DFT results

Q: What does HSE06 give for KS2Tl (space group P-6m2, hexagonal)?
A: The calculated band gap is 2.16 eV.

Q: What does HSE06 give for CoNi3Sc6Zn2 (space group I4mm, tetragonal) (-0.8% (001) biaxial strain)?
A: The density of states within about 0.4 eV of the Fermi level is 0.487 states/eV per atom, the energy relative to the unstrained cell is 1.427 meV/atom and the mean in-plane stress, positive in tension is -1.624 GPa.

Task: estimate the MACE-MPA-0 (machine-learned potential) result for ordered ZrTe0.75S0.25 (space group Pm, monoclinic).
Answer: energy of formation -0.99 eV/atom

Q: What does r²SCAN+D3(BJ) give for nickel dioxide (space group P6_3mc, hexagonal)?
A: The calculated smallest direct gap is 1.561 eV.

Task: estimate the HISS result for Cu3Pt (space group Cmmm, orthorhombic) (same cell size and shape as PtPd3).
Answer: calculated band gap 0.00 eV
In the lab, unstrained Cu3Pt (disordered fcc (A1), Fm-3m) shows a band gap of 0 eV (metallic, no gap).

Q: What does r²SCAN+D3(BJ) give for AgCaClSe (space group R-3m, rhombohedral) (-1.5% (0001) biaxial strain)?
A: The volume is 24.0 Å³/atom.

Task: estimate the LDA result for CaCoLaNi (space group Amm2, orthorhombic).
Answer: density of states within about 0.2 eV of the Fermi level 0.536 states/eV per atom and mean Fermi velocity 2.027 10⁵ m/s

Q: What does LDA give for BaLa2Ru (space group R3m, rhombohedral)?
A: The density of states within about 0.2 eV of the Fermi level is 0.703 states/eV per atom.